First-principles data

With DFT-PBEsol, we obtain for alpha-Cs₃Sb₂Cl₉ in P321, no. 150 a lowest optical phonon frequency at Γ (imaginary shown as negative) of 24.26 1/cm, a mean electronic dielectric constant ε_∞ of 3.769, a directionally averaged long-wavelength refractive index of 1.942 and an extraordinary minus ordinary refractive index of -0.022.
Calculations on Mg2PBr in P3m1 (-1.2% biaxial strain in the (0001) plane) with SevenNet-l3i5 (machine-learned potential) yield a lowest optical phonon frequency at Γ (imaginary shown as negative) of 70.73 1/cm.
Calculations on ScCuSe₂ in I4̄2d, no. 122 with PET-OMat-S (machine-learned potential) yield a lowest optical phonon frequency at Γ (imaginary shown as negative) of 49.19 1/cm.
Calculations on InBN₂ in P3m1, no. 156 with DFT-PBEsol yield a lowest optical phonon frequency at Γ (imaginary shown as negative) of 176.9 1/cm.